Al2CGe (space group P63/mmc) by PBE (remark: doubtful) => DOS near EF (about ±0.2 eV) 0.114 states/eV per atom
antifluorite Na2S (space group Fm-3m) by PBE0@PBE => calculated minimum direct energy gap 4.173 eV
LiGa2Sn (space group Fm-3m), in the LiAg2Sn lattice by PBEsol (remark: without LO-TO splitting) => highest Γ-point phonon frequency 246 cm⁻¹
RbKTe (space group F-43m) by rSCAN (remark: doubtful) => direction-averaged hole mass mh (harmonic mean) 2.561 m_e